Computed values

Crystal	Case	Theory	Remark	Shortest bond length Zr-O [Å]	Longest bond length Zr-O [Å]	Bond length Zr-O (to the adsorbate) [Å]
hydroxylated monoclinic ZrO2(-111) surface (4.5 bridging OH/nm²)	surface Zr atom (bonded to 7 O, and to O of the adsorbate; 1.7 Å below the adsorbate-free surface's top heavy atom) beside intact adsorbed Si(nPr)(OMe)3, areal coverage of 0.75 per square nanometer	r²SCAN+rVV10	a bond of the surface opens	2.01	2.43	2.57